First-principles data

compound; space group; theory; result
GaIrSc2; #123; r²SCAN; "average Sc Bader charge 1.55 e; average Ir Bader charge -2.08 e; average Ga Bader charge -1.02 e"
Heusler AlPd2Zr; #225; r²SCAN; "average Pd Bader charge -1.42 e; average Zr Bader charge 1.73 e; average Al Bader charge 1.11 e"
AsCaClZn; #166; r2SCAN+rVV10; "average Ca Bader charge 1.52 e; average Zn Bader charge 0.57 e; average As Bader charge -1.28 e; average Cl Bader charge -0.81 e"
B2EuS4; #14; r²SCAN; "average Eu Bader charge 1.54 e; average B Bader charge 1.65 e; average S Bader charge -1.21 e"
Sr4AgIn12; Im-3m; r²SCAN; "average Sr Bader charge 1.30 e; average Ag Bader charge -0.52 e; average In Bader charge -0.39 e"
GdRb2S4Y; #164; r2SCAN+rVV10; "average Rb Bader charge 0.80 e; average Gd Bader charge 1.94 e; average Y Bader charge 2.04 e; average S Bader charge -1.39 e"
Ir2Sb2TiZr; #6; r²SCAN; "average Zr Bader charge 1.71 e; average Ti Bader charge 1.52 e; average Ir Bader charge -1.68 e; average Sb Bader charge 0.07 e"
CaMg15; P-6m2; r²SCAN; "average Ca Bader charge 1.14 e; average Mg Bader charge -0.08 e"
NaSn; I41/acd; r²SCAN; "average Na Bader charge 0.81 e; average Sn Bader charge -0.81 e"
AlGaLi2Ni2Ti2; #115; r²SCAN; "average Li Bader charge 0.81 e; average Ti Bader charge 1.23 e; average Ni Bader charge -2.16 e; average Ga Bader charge -0.68 e; average Al Bader charge 0.92 e"
C3La2W2; #12; r²SCAN; "average La Bader charge 1.45 e; average W Bader charge 1.07 e; average C Bader charge -1.68 e"
AgAuZn; #194; r²SCAN; "average Ag Bader charge 0.09 e; average Au Bader charge -0.64 e; average Zn Bader charge 0.55 e"